monoclinic HfO2, defect pair of lanthanum on the hafnium site and a copper interstitial, charge -2, atom: Hf with 7 O at 2.12 to 2.29 Å and 1 Cu at 2.58 Å, 2.6 Å from the defect
functional: r2SCAN ΔSCF
remark: such values missed their lab check, which had only other elements; the frozen core may make Hf's shifts 10 to 20% too large
core-level Hf 4f binding-energy shift (relative to the perfect crystal): -1.28 eV
initial-state part of the Hf 4f shift (relative to the perfect crystal): -0.73 eV
final-state (screening) part of the Hf 4f shift (relative to the perfect crystal): -0.55 eV

bare Ir(111), ordered monolayer of the thiol C2H6S (R-SH → RS* + ½ H2, R = ethyl), 4.49 molecules per nm², 2 per cell
functional: rev-vdW-DF2
mean number of bonds to the surface: 2.5 per molecule
mean bond length from the molecule's S to the surface's Ir: 2.45 Å

ordered Ga0.75Al0.25P (P-43m, cubic), palladium interstitial, alloy with an ordered atomic arrangement
functional: G0W0@r2SCAN + r2SCAN relaxation energies
remark: not converged with the cell's size; a lower state may be missing; less sure for a partly filled d or f shell; a charge may not be stable; not checked against measurements
transition level above valence band (+1/0): 0.02 eV

gaseous Sb(OEt), name: ethoxoantimony
functional: binary-encounter-Bethe (BEB) theory on G0W0 levels//ωB97X-D3(BJ)
remark: not checked against measurements
electron energy at the peak of the ionization cross section: 68 eV

amorphous InZnO_x (In/Zn = 5/1), In atom (bonded to 5 O; 2.65 Å from the defect) at interstitial H (charge +1; as a hydroxyl; nearest metals Zn at 2.4 Å, In at 2.6 Å, In at 2.7 Å, In at 2.8 Å and Zn at 2.8 Å)
functional: HSE06 on r2SCAN geometries
remark: such values missed their lab check, which had only other elements; a learned potential made the glass
quadrupole coupling C_Q of ¹¹⁵In: -157 MHz

amorphous InZnO_x (In/Zn = 2/1), In atom (bonded to 6 O; to 5 O without the defect; 2.70 Å from the defect) at interstitial H (charge +1; as a hydroxyl; nearest metals Zn at 2.3 Å, In at 2.6 Å, In at 2.7 Å, In at 2.7 Å and In at 2.8 Å)
functional: DFT (r2SCAN)
remark: not checked against measurements; a learned potential made the glass; the structure isn't a minimum in HSE06; without the cell's charged background, about 0.2 eV higher per unit of positive charge; with the core hole its sign may differ
initial-state In 1s binding-energy shift (relative to its element's mean in the defect-free film): 0.07 eV
initial-state In 1s binding-energy shift (relative to the same atom without the defect): 0.01 eV

amorphous mixed oxide of indium, gallium and zinc in the atomic proportions 3:1:1, In atom (bonded to 5 O; to 6 O without the defect; 2.50 Å from the defect) at an O vacancy (charge +2; the missing O was bonded to 2 In, 1 Ga and 1 Zn; nearest metals Zn at 2.3 Å, In at 2.5 Å, In at 2.7 Å, Ga at 2.9 Å and In at 3.1 Å)
functional: LAK on r2SCAN geometries
remark: such values missed their lab check, which had only other elements; a learned potential made the glass
quadrupole coupling C_Q of ¹¹⁵In: 263 MHz

hydroxylated α-cristobalite SiO2(101) (single silanols, 4.9 OH/nm²), reaction O-H* + BCl3 + H2O → O-BCl2* + HCl + H2O (first ligand exchange), A_cell = 1.63 nm²
functional: HSE06-D3(BJ)//r2SCAN+rVV10 with a ωB97M-V cluster correction
remark: r2SCAN+rVV10 missed its lab check on barriers
activation barrier (from an intermediate): 0.55 eV
transition-state energy (relative to the separated reactants): -1.37 eV
reverse barrier (from an intermediate): 0.52 eV
overall barrier (largest rise from any state to a later one, desorption included): 1.19 eV

acetic acid attack in water that cleaves the Si–O bond of a SiF3-OSiH3 cluster used to model SiO2, associative pathway, 3 additional explicit waters, etchant concentration 1 mol/L
functional: PBE0-D3(BJ)/SMD//B3LYP-D4
remark: this method missed its lab check
Gibbs energy of the reactant complex relative to the separated reactants (25 °C): 29.4 kJ/mol
Gibbs energy of the first transition state relative to the separated reactants (Si-O forms, 25 °C): 41.8 kJ/mol
Gibbs energy of the first intermediate relative to the separated reactants (adduct, 25 °C): 15.1 kJ/mol
Gibbs energy of the second transition state relative to the separated reactants (Si-O forms, 25 °C): 36.4 kJ/mol
Gibbs energy of the second intermediate relative to the separated reactants (adduct, 25 °C): 20.9 kJ/mol
Gibbs energy of the third transition state relative to the separated reactants (2 H transfers, 25 °C): 39.8 kJ/mol

hydrogen-passivated Si(100)-2×1 surface with one hydrogen atom on each dimer atom, etch step (*Si)2(*SiH)SiH + Br(g) → (*Si)2(*SiH)Si• + HBr(g) (Br• taking H), A_cell = 1.18 nm²
functional: HSE06-D3(BJ)//r2SCAN+rVV10
remark: its k-points omit Γ, so the gap may be too wide
calculated gap of the thin slab with its surface states (before the step): 2.12 eV
highest occupied level of the slab (before the step, relative to vacuum): -5.50 eV
lowest unoccupied level of the slab (before the step, relative to vacuum): -3.38 eV
calculated gap of the thin slab with its surface states (after the step, with any gaseous product gone): 1.47 eV
highest occupied level of the slab (after the step, with any gaseous product gone, relative to vacuum): -5.29 eV
lowest unoccupied level of the slab (after the step, with any gaseous product gone, relative to vacuum): -3.82 eV

polar Pca2₁ phase of HfO2 with 6.25 cat.% Mg and compensating vacancies on 3.12% of O sites, (001) layer biaxially strained by -2%, one Hf30Mg2O62 quasirandom cell, no configurational averaging
functional: DFT (PBEsol)
remark: not checked against measurements
mean static permittivity (at fixed strain): 21.7
static permittivity normal to the film (at fixed strain): 24.5
mean optical permittivity: 5.00
static permittivity along the long axis a (at fixed strain): 18.9
static permittivity along b (at fixed strain): 21.9
static permittivity along the polar axis c (at fixed strain): 24.5

adsorbed diethylzinc on clean GaP(110), coverage 0.80 per nm², reacted: split into ZnC2H5 (on P) and C2H5 (on Ga), 1 Zn-C bond opened
functional: HSE06-D3//r2SCAN+rVV10
remark: the same calculation in r2SCAN+rVV10 missed its lab check; other products may be lower
reactive adsorption energy from the gas (negative if exothermic): -1.99 eV

4H-SiC(000-1), with one H on each top C atom, after replacing 6.1 H per nm² by Br, 0.98 nm² cell
functional: RPBE//r2SCAN+rVV10
remark: on the hexagonally stacked one of this polytype's two terraces; r2SCAN+rVV10 missed its lab check on level shifts
shift of the vacuum level from the unmodified surface (against the potential deep in the slab): 1.56 eV

an As vacancy near the interface of pseudomorphic In0.5Ga0.5As on InP(001), 3.7 Å into the In0.5Ga0.5As from interface 1, at a site bonded to 2 Ga + 2 In
functional: DFT (r2SCAN)
remark: one site in one model; shallow levels aren't counted
stable charge across the gap of In0.5Ga0.5As: 1 e

Sc_Pd defect 1.9 Å below the Pd(100) surface
functional: rev-vdW-DF2
remark: this method missed its lab check on pure metals
substitution energy (Sc taken from solid Sc, Pd returned to solid Pd): -3.97 eV
segregation energy (from the like site 3.9 Å deep, negative if this site is favored): -0.21 eV

bixbyite In2O3, defect pair of magnesium on the indium site and an indium monovacancy, lowest-energy structure taken separately for each charge
functional: hybrid DFT (HSE06)
remark: the supercell may bias an open shell's anisotropy; not checked against measurements
lowest principal value of the elastic dipole (positive if it expands the crystal) (charge 0): -1.4 eV
middle principal value of the elastic dipole (positive if it expands the crystal) (charge 0): -0.6 eV
highest principal value of the elastic dipole (positive if it expands the crystal) (charge 0): 4.7 eV